Ti3O3N2 (Cm), T = 300 K / DFT (r2SCAN) / median free path ℓ of the phonons that carry heat 61 nm / median velocity of the phonons responsible for heat conduction 4.4 km/s / median lifetime of heat-carrying phonons 10 ps
Pd3(AsO4)2 (P-1), T = 300 K / DFT (r2SCAN) / a-axis lattice thermal conductivity of a single 100 nm grain 6.5 W m-1 K-1 / single-grain lattice thermal conductivity κ_l (b axis, 100 nm grain) 3.6 W m-1 K-1 / lattice thermal conductivity along the c axis within a single 100 nm grain 5.2 W m-1 K-1